* SrGa4 (1 0 0) (I4/mmm, no. 139), film thickness 4.4 Å: PBE (remark: doubtful) near-Fermi-level density of states (DOS, window half-width ≈ 0.2 eV) 0.573 states/eV per atom
* HfWO4 (P4/mmm, no. 123): PBE near-Fermi-level density of states (DOS, window half-width ≈ 0.2 eV) 0.668 states/eV per atom
* NiSe (P4/nmm, no. 129), 2D sheet, number of layers: 2: PBE+D3(BJ) near-Fermi-level density of states (DOS, window half-width ≈ 0.2 eV) 1.222 states/eV per atom
* C14 Laves phase BaMg2 (10-10), film thickness 5.6 Å: AM05 (remark: doubtful) near-Fermi-level density of states (DOS, window half-width ≈ 0.2 eV) 0.788 states/eV per atom
* SrFe2O3 (Cmmm), (100) surface, 7.7 Å film: revPBE near-Fermi-level density of states (DOS, window half-width ≈ 0.2 eV) 0.636 states/eV per atom, spin polarization near the Fermi level -79.23 %, largest on-site spin moment 3.363 Bohr magnetons
* TiWRu2 (1 1 0) (P4/mmm, no. 123), film thickness 6.3 Å: PBE near-Fermi-level density of states (DOS, window half-width ≈ 0.2 eV) 0.756 states/eV per atom
* Cu4Al (R-3m), (10-11) surface, 4.5 Å film: LDA near-Fermi-level density of states (DOS, window half-width ≈ 0.2 eV) 0.319 states/eV per atom
* AgAl (10-10) (P-3m1, no. 164), film thickness 7.7 Å: PBE (remark: doubtful) near-Fermi-level density of states (DOS, window half-width ≈ 0.2 eV) 0.308 states/eV per atom